Simulation summary

AsNiO4 [I41md, #109], 600 K | r2SCAN+U | frequency below which heat is carried in 100 nm grains (50%): 141 cm-1 | frequency below which heat is carried in 100 nm grains (90%): 383 cm-1
SrSnN2 [I-42d] | DFT-r2SCAN | mean longitudinal polar phonon: 53 meV